Computed values

Task: estimate the r²SCAN+rVV10 result for one H2O molecule in hydrogen-free a-SiOC containing 9 at.% carbon (Si42C10O64 cell) (at one cell's lowest site, centred 2.29 Å from the nearest atom of the undisturbed glass, closest contact O to Si 1.96 Å) (remark: not checked against measurements; the glass is a bond-switching model; for the intact gas, which may also react with the glass).
Answer: dissolution energy (referenced to the free gas, negative if favorable) -0.85 eV and ZPE correction to the solution energy 0.12 eV

Task: estimate the RPBE on r²SCAN geometries result for Ni in an interstitial position in tantalum(III) nitride (P-6m2, no. 187) (remark: not checked against measurements).
Answer: E_sol(Ni) vs. bulk Ni 6.33 eV

Q: What does RPBE on r²SCAN geometries give for interstitial Rh in amorphous WN (relaxed from the largest voids, mean over sites) (remark: not checked against measurements; a learned potential made the glass; the glass settled further at some sites)?
A: The incorporation energy with respect to bulk Rh is 0.79 eV.

Task: estimate the rev-vdW-DF2 on r²SCAN+rVV10 geometries result for one H2 molecule in Si2N2O (amorphous) (at one cell's lowest site, centred 2.7 Å from the nearest atom of the undisturbed glass, closest contact H to N 2.36 Å) (remark: not checked against measurements; a learned potential made the glass).
Answer: dissolution energy (referenced to the free gas, negative if favorable) -0.05 eV